Simulation summary

A neutral Zn-on-Rh antisite defect (Zn_Rh) in Rh₄CuZnGa₂ (P4/mmm) (32-atom supercell, elemental reference states) was studied in r2SCAN+D3(BJ)-ATM, where its defect formation enthalpy ΔH_f equals 0.45 eV. Within PET-OMAD-S (machine-learned potential), a neutral Si-on-Ru antisite defect (Si_Ru) in CaRuIrSi₂ (I4̄m2) (25-atom supercell, elemental reference states) is found to have a defect formation enthalpy ΔH_f of 1.49 eV. Within r2SCAN+D3(BJ), a neutral Mg-on-Ag antisite defect (Mg_Ag) in CsMgAgS₂ (Cmme) (30-atom supercell, elemental reference states) (remark: doubtful: it includes the strain energy of another functional's geometry) is found to have a defect formation enthalpy ΔH_f of 0.49 eV. Within DFT (PBEsol), a neutral Ga vacancy (site 4 of 5) in In2Ga5AlP8 (P3m1) (48-atom cell, from the pure elements) (remark: doubtful) is found to have a defect formation enthalpy ΔH_f of 4.25 eV. Within HSE06 hybrid DFT, a neutral P vacancy in BaAlP2O8 (P-3m1) (36-atom cell, from the pure elements) (remark: doubtful: it includes the strain energy of another functional's geometry) is found to have a defect formation enthalpy ΔH_f of 13.61 eV. Within rVV10, a neutral Se vacancy (V_Se) (next to 3 Ge) in Ge₂SbSe₃ (P1̄) (36-atom supercell, elemental reference states) is found to have a defect formation enthalpy ΔH_f of 1.43 eV. A neutral H interstitial (Hᵢ) in Al₃N₂As (P6₃mc) (48-atom supercell, elemental reference states) was studied in rev-vdW-DF2 (remark: doubtful: it includes the strain energy of another functional's geometry), where its defect formation enthalpy ΔH_f equals 0.47 eV. Within DFT (PBEsol), a neutral Pt-on-Si antisite (next to 2 Mo, 4 Pt and 2 Si) in MoPt2Si3 (Pmc21) (24-atom cell, from the pure elements) is found to have a defect formation enthalpy ΔH_f of 2.27 eV. A neutral Ag vacancy in Ca2AgIn8 (P4/mmm) (44-atom cell, from the pure elements) was studied in vdW-DF3-opt1 (remark: doubtful: it includes the strain energy of another functional's geometry), where its defect formation enthalpy ΔH_f equals 0.37 eV. A neutral Ag-on-Ga antisite in Ag2GaAlSe4 (I-4) (32-atom cell, from the pure elements) was studied in DFT (PBEsol), where its defect formation enthalpy ΔH_f equals 2.37 eV. A neutral Cu vacancy (V_Cu) (next to 12 Cu) in Cu₇Ge (Fm3̄m) (32-atom host supercell, Ge-rich regime) was studied in DFT-LDA (remark: doubtful: it includes the strain energy of another functional's geometry), where its defect formation enthalpy ΔH_f equals 1.14 eV. Within BEEF-vdW, a neutral Au vacancy (site 3 of 3) in HfAu5 (C2/m) (36-atom cell, Au-rich) (remark: doubtful: it includes the strain energy of another functional's geometry) is found to have a defect formation enthalpy ΔH_f of 0.68 eV. A neutral Se vacancy (V_Se) (site 1 of 7) in ordered CdS₀.₁₂₅Se₀.₈₇₅ (P3m1) (48-atom supercell, elemental reference states) was studied in DFT (PBEsol), where its defect formation enthalpy ΔH_f equals 2.71 eV. Within SevenNet-l3i5 (machine-learned potential), a neutral native Ca interstitial (Caᵢ) in Ca₅P₃H (P6₃/mcm) (36-atom supercell, elemental reference states) is found to have a defect formation enthalpy ΔH_f of 1.71 eV. Within DFT (PBEsol), a neutral Zn vacancy (V_Zn) in SrZn₂P₂ (P3̄m1) (30-atom supercell, elemental reference states) is found to have a defect formation enthalpy ΔH_f of 2.46 eV. Within r2SCAN meta-GGA, a neutral Au vacancy (V_Au) in Hf₅Fe₂Au (I4/mcm) (32-atom supercell, elemental reference states) is found to have a defect formation enthalpy ΔH_f of 2.68 eV. A neutral F vacancy (V_F) in AsOF (Pna2₁) (24-atom supercell, elemental reference states) was studied in DFT-LDA (remark: doubtful: it includes the strain energy of another functional's geometry), where its defect formation enthalpy ΔH_f equals 4.50 eV. Within r2SCAN+SOC, a neutral W-on-Hf antisite defect (W_Hf) (site 2 of 3) in Hf₃W₃C₄Si₂ (P3m1) (48-atom supercell, elemental reference states) (remark: doubtful: it includes the strain energy of another functional's geometry) is found to have a defect formation enthalpy ΔH_f of 1.64 eV. A neutral Pt vacancy (V_Pt) (next to 4 Ni and 8 Pt) in CrPt₆Ni (P4/mmm) (32-atom supercell, elemental reference states) was studied in DFT (PBEsol) (remark: doubtful), where its defect formation enthalpy ΔH_f equals 1.78 eV. A neutral In vacancy (V_In) (site 8 of 8) in ordered InP₀.₃₇₅Sb₀.₆₂₅ (R3m) (48-atom supercell, elemental reference states) was studied in r2SCAN meta-GGA (remark: doubtful), where its defect formation enthalpy ΔH_f equals 3.08 eV. Within r2SCAN+SOC, a neutral native Pd interstitial (Pdᵢ) in Pd₁₃Tl₉ (P3̄m1) (44-atom host supercell, Tl-rich regime) (remark: doubtful: it includes the strain energy of another functional's geometry) is found to have a defect formation enthalpy ΔH_f of 1.17 eV. A neutral Pb vacancy (V_Pb) (next to 3 S and 3 Se) in Pb₃SSe₂ (P2₁/m) (24-atom supercell, elemental reference states) was studied in SCAN, where its defect formation enthalpy ΔH_f equals 2.45 eV. A neutral native Y interstitial (Yᵢ) in Mg₂Y₃ (P4/mmm) (40-atom host supercell, Y-rich regime) was studied in PET-OMat-S (machine-learned potential), where its defect formation enthalpy ΔH_f equals 2.53 eV. Within r2SCAN meta-GGA, a neutral As-on-P antisite (site 3 of 4) in InGa7P7As (Cm) (32-atom cell, from the pure elements) is found to have a defect formation enthalpy ΔH_f of 0.16 eV. A neutral Ni vacancy (V_Ni) in NiAl₄ (I4/mmm) (45-atom host supercell, Al-rich regime) was studied in r2SCAN+rVV10, where its defect formation enthalpy ΔH_f equals 0.17 eV. A neutral Al vacancy (V_Al) (12-fold site) in CoAl₃ (P3̄m1) (36-atom host supercell, Al-rich regime) was studied in DFT (PBEsol), where its defect formation enthalpy ΔH_f equals 0.79 eV. A neutral Rh vacancy (V_Rh) in RhNi (I4₁/amd) (36-atom host supercell, Rh-rich regime) was studied in r2SCAN meta-GGA, where its defect formation enthalpy ΔH_f equals 1.86 eV. A neutral Al vacancy (site 6 of 6) in Al6BP7 (R3m) (56-atom cell, from the pure elements) was studied in r2SCAN meta-GGA, where its defect formation enthalpy ΔH_f equals 4.81 eV. Within DFT (PBEsol), a neutral Ni vacancy in Pd2Ni (I4/mmm) (27-atom cell, Pd-rich) is found to have a defect formation enthalpy ΔH_f of 1.22 eV. A neutral Cd-on-Te antisite defect (Cd_Te) (site 3 of 6) in ordered CdSe₀.₂₅Te₀.₇₅ (Pm) (32-atom supercell, elemental reference states) was studied in HSE06 hybrid DFT (remark: doubtful: it includes the strain energy of another functional's geometry), where its defect formation enthalpy ΔH_f equals 3.46 eV. A neutral Sc vacancy (V_Sc) (9-fold site) in Sc₅Co₂As (Fmmm) (32-atom supercell, elemental reference states) was studied in MACE-MPA-0 (machine-learned potential), where its defect formation enthalpy ΔH_f equals 1.81 eV. Within PET-MAD-S 1.6 (machine-learned potential), a neutral Zr-on-Ru antisite in Zr2RuZn3 (R-3m) (24-atom cell, from the pure elements) is found to have a defect formation enthalpy ΔH_f of 1.32 eV.